Simulation summary

hybrid DFT (HSE06) gives monoclinic KBaYS3 (C2/m) a calculated E_g^dir of 3.43 eV.
Measurements on Ga2Se3 (α, sphalerite, F-43m) find a smallest direct gap of 2.1 eV. r2SCANh predicts that monoclinic digallium triselenide (C2/m) has a calculated E_g^dir of 0.36 eV, a mass per unit volume of 5.49 g/cm^3 and a ΔE vs. competing phases of 156 meV/atom.